- SiO$_{2}$ in P6$_{3}$22, at 4 gigapascals: PBE (V − V$_{0}$)/V$_{0}$ -9.462 %
- PbMg3S4 in R3m, at 3 GPa: PBEsol (V − V$_{0}$)/V$_{0}$ -5.236 %
- H2Sb2HfO6 in P-3m1, at 1.5 GPa: PBE+D3(BJ) (V − V$_{0}$)/V$_{0}$ -8.188 %
- Y$_{2}$NF$_{2}$Br in P$\bar{6}$m2, at 4.5 gigapascals: LDA (V − V$_{0}$)/V$_{0}$ -4.222 %
- BaAl$_{2}$SnO$_{6}$ in R32, at 6 gigapascals: PBE (V − V$_{0}$)/V$_{0}$ -3.880 %
- PbZnSSe in P3m1, at 2 GPa: PBE (V − V$_{0}$)/V$_{0}$ -4.754 %
- Si3C2Sn in I-4m2, at 10 GPa: PBE (V − V$_{0}$)/V$_{0}$ -8.470 %
- PbSiCTe in R3m, at 1 GPa: r²SCAN+rVV10 (V − V$_{0}$)/V$_{0}$ -3.924 %
- BiRuLa$_{2}$O$_{6}$ in R3, at 5 gigapascals: PBE (remark: doubtful: the cells may differ in a second way, such as a distortion that only some of them made, so their differences needn't come from the stated change) (V − V$_{0}$)/V$_{0}$ -6.278 %
- Hf$_{3}$Ru$_{3}$BiAsP in P$\bar{6}$, at 10 gigapascals: PBEsol (V − V$_{0}$)/V$_{0}$ -4.707 %
- Ta$_{2}$Al$_{3}$C$_{4}$ in P6$_{3}$/mmc, at 7.5 gigapascals: r2SCAN (V − V$_{0}$)/V$_{0}$ -3.060 %
- InGaPAs in P3m1, at 1 GPa: PBEsol (V − V$_{0}$)/V$_{0}$ -1.467 %